First-principles data

Compound	Space group	System	Functional	Remark	Result
monoclinic tin titanium fluoride SnTiF6	C2/c	-	HSE	-	calculated largest spacing between adjacent energy levels near the Fermi level 4.083 eV; calculated occupied-unoccupied gap 4.083 eV
CsCl-type VRu	-	-	LDA	-	density of states within about 0.4 eV of the Fermi energy 1.550 states/eV per atom
monoclinic Pd2GeO6	C2/m	-	r²SCAN+D3(BJ)	-	effective mass of electrons 1.00 m0
WNi3	I4/mmm	(100) surface, 5.3 Å film	MACE-MPA-0 (machine-learned potential)	-	specific surface energy 2.79 J/m2
Sc8GeAs5	I-4	P substituting for As (site 1 of 2), 1 in 10	r²SCAN	-	lattice parameter a 8.147 Å; unit-cell parameter c 8.169 Å; mean distance between the dopant and its 8 nearest neighbours 2.785 Å; volumetric strain based on volume per atom -0.672 %
YSeO3F	P21/c	Ga substituting for Se, 1 in 4	vdW-DF-cx	doubtful: it includes the strain energy of another functional's geometry	energy of substitution -0.17 eV
rhombohedral gallium telluride Ga7Te10	R32	Cu_Te defect (site 1 of 5), 1 out of 20	HSE	-	calculated largest spacing between adjacent energy levels near the Fermi level 0.856 eV; calculated occupied-unoccupied gap 0.000 eV
cubic YScZnIn intermetallic	F-43m	(110) face, d_slab = 10.0 Å	r²SCAN	-	⟨dNN⟩ 3.021 Å; film thickness t from the outermost nuclear positions 7.991 Å; smallest interatomic separation 2.981 Å